Calculated properties

A substitutional P impurity at the Te site (site 1 of 5) in monoclinic Cd4Zn2STe5 (Cm) (1 in 15) was studied in PET-OMAD-S+D3(BJ) (machine-learned potential), where its ΔE_sub equals 0.90 eV. Within r2SCAN, a substitutional Si impurity at the Ge site in hexagonal Ti4AlGeC2 (P-6m2) (1 in 4) is found to have a ΔE_sub of 0.15 eV. Within r2SCAN, Mn substituting for Ti (site 2 of 3) in Ti3TaGa2N2 (P3m1) (1 in 12) is found to have a ΔE_sub of 1.88 eV. A substitutional S impurity at the P site (site 2 of 3) in orthorhombic In7P3As3Sb (Imm2) (1 in 6) was studied in HSE06 (remark: doubtful: it includes the strain energy of another functional's geometry), where its ΔE_sub equals 0.28 eV. A substitutional Ti impurity at the W site in D019 WCo3 (P63/mmc) (1 in 6) was studied in PBEsol, where its ΔE_sub equals -0.87 eV. A substitutional Hg impurity at the Au site (next to 2 Au and 8 Cu) in tetragonal Au5Cu4Al (P4/mmm) (1 in 20) was studied in r2SCAN+SOC (remark: doubtful: it includes the strain energy of another functional's geometry), where its ΔE_sub equals 0.36 eV. A substitutional Cu impurity at the Pt site in tetragonal Pt2NiGa (P4/mmm) (1 in 16) was studied in r2SCAN, where its ΔE_sub equals 0.38 eV. Within MACE-MPA-0 (machine-learned potential), a substitutional Ta impurity at the Fe site (next to 8 Fe) in D03 Fe3Al (1 in 24) is found to have a ΔE_sub of -0.63 eV. Sb substituting for Al in β1-Cu3Al (Fm-3m) (1 in 8) was studied in WC (remark: doubtful: it includes the strain energy of another functional's geometry), where its ΔE_sub equals 1.68 eV. A substitutional Ti impurity at the Ta site (site 1 of 2) in monoclinic TaNbAsP (Pc) (1 in 8) was studied in r2SCAN+rVV10 (remark: doubtful), where its ΔE_sub equals -0.51 eV. Within HSE06, a substitutional Li impurity at the Cu site in trigonal Ag5Cu (P-3m1) (1 in 4) is found to have a ΔE_sub of -0.67 eV. A substitutional Na impurity at the K site (site 2 of 2) in rhombohedral K2SrSnCl6 (R3) (1 in 6) was studied in r2SCAN, where its ΔE_sub equals 0.44 eV. Within PET-OMat-S (machine-learned potential), a substitutional Zr impurity at the Hf site (site 2 of 4) in rhombohedral Hf7TiC8 (R-3m) (1 in 21) is found to have a ΔE_sub of 0.21 eV. Within r2SCAN, a substitutional Ga impurity at the Fe site in cubic FeSi (Pm-3m) (1 in 16) is found to have a ΔE_sub of 4.20 eV. Within r2SCAN, a substitutional Ge impurity at the Al site (next to 2 Co and 6 Fe) in orthorhombic FeCoAl2 (Pmma) (1 in 16) (remark: doubtful: the cells may be in different spin or electronic states, so their differences needn't come from the stated change) is found to have a ΔE_sub of 0.17 eV. Within r2SCAN+rVV10, a substitutional Ca impurity at the Sc site (next to 6 Cl) in rhombohedral Sc7NiCl12 (R-3) (1 in 14) (remark: doubtful: it includes the strain energy of another functional's geometry) is found to have a ΔE_sub of -1.49 eV. A substitutional Sb impurity at the Se site (next to 1 Mo and 2 Ti) in triclinic TiMo3Se3Te5 (P1) (1 in 6) was studied in rVV10 (remark: doubtful: it relaxed to a cell whose proportions differ from the given one's by over 8%), where its ΔE_sub equals 1.99 eV. Within PET-OMat-S (machine-learned potential), a substitutional Au impurity at the Hg site in tetragonal K2HgSnSe4 (I-42m) (1 in 4) is found to have a ΔE_sub of 1.01 eV. Ge substituting for Cr in C15 NbCr2 (Fd-3m) (1 in 16) was studied in MS1, where its ΔE_sub equals -1.59 eV. A substitutional Ge impurity at the As site (site 3 of 3) in triclinic Ga8P5As3 (P1) (1 in 6) was studied in BEEF-vdW (remark: doubtful: it includes the strain energy of another functional's geometry), where its ΔE_sub equals 1.17 eV. Within PBEsol, a substitutional Bi impurity at the Rh site in L12 VRh3 (1 in 24) is found to have a ΔE_sub of 1.57 eV. Within MACE-MPA-0 (machine-learned potential), Hf substituting for Zr in hexagonal ZrP (P63/mmc) (1 in 16) is found to have a ΔE_sub of 0.22 eV. Ni substituting for Zr in ZrB2 (P-3m1) (1 in 18) was studied in HSE06, where its ΔE_sub equals 5.23 eV. Within SCAN+rVV10, Si substituting for As (site 2 of 3) in In5PAs3Sb (C2) (1 in 9) (remark: doubtful: it includes the strain energy of another functional's geometry) is found to have a ΔE_sub of 1.59 eV. Within r2SCAN, Si substituting for In (next to 4 As) in In4AlN2As3 (Cm) (1 in 12) is found to have a ΔE_sub of -0.08 eV. Within rMS-RPBEl, a substitutional Si impurity at the Al site in tetragonal Pt3Al (I4/mcm) (1 in 8) (remark: doubtful: it includes the strain energy of another functional's geometry) is found to have a ΔE_sub of 1.08 eV. Within r2SCAN, a substitutional K impurity at the Cs site in tetragonal CsCl2 (I4/mmm) (1 in 10) is found to have a ΔE_sub of 0.19 eV. A substitutional Cd impurity at the Mg site (next to 3 Mg, 3 Pd and 1 Zn) in trigonal Mg6Pd2Zn (P-3m1) (1 in 24) was studied in r2SCAN+SOC (remark: doubtful: it includes the strain energy of another functional's geometry), where its ΔE_sub equals 0.08 eV. Within r2SCAN, Au substituting for Co in CoNiCuSi (F-43m) (1 in 8) (remark: doubtful) is found to have a ΔE_sub of 1.08 eV. Within optB88-vdW, a substitutional vanadium impurity at the Nb site in orthorhombic Ti3NbGe8 (C222) (1 in 4) (remark: doubtful: it includes the strain energy of another functional's geometry) is found to have a ΔE_sub of 0.64 eV. Within SOGGA, a substitutional Ca impurity at the Na site (site 2 of 3) in monoclinic Na2PdO3 (C2/m) (1 in 12) is found to have a ΔE_sub of -2.55 eV. Within PET-MAD-S 1.6 (machine-learned potential), a substitutional As impurity at the Ge site in orthorhombic GeSi11 (C222) (1 in 4) is found to have a ΔE_sub of 0.05 eV.